Simulation summary

Q: What does rev-vdW-DF2 give for an ordered monolayer of the sulfonic acid C10H5F17O3S (R-SO3H → RSO3* + ½ H2, R = 1H,1H,2H,2H-perfluorodecyl) on unmodified platinum (111) (grafting density 2.5 molecules/nm², 1 per simulation cell)?
A: The number of gauche defects in the chains is 0 per cell, the avg. no. of bonds to substrate is 2 per molecule and the mean d(O_mol–Pt_surf) is 2.19 angstrom.

Task: estimate the rev-vdW-DF2 result for an ordered monolayer of the amine C4H11N (R-NH2 → RNH2*, R = butyl) on uncoated ZrN(100) substrate (grafting density 4.77 molecules/nm², 1 per simulation cell).
Answer: number of gauche defects in the chains 0 per cell, avg. no. of bonds to substrate 1 per molecule and bond distance between the adsorbate N and the surface Zr 2.45 angstrom